With DFT (PBEsol), we obtain for the band of the C-H stretch of CH bonded to two C and O (3 modes per cell) at the reacting site after the step O-H* + Hf(OiPr)4 → O-Hf(OiPr)3* + iPrOH on (101)-oriented alpha-cristobalite SiO2 with 4.9 Q3 Si-OH surface sites per nm² (cell covering 1.6 square nanometres) (remark: another conformer than in r2SCAN+rVV10; the product may have lower forms) an average length of the stretching bonds of 1.111 Å.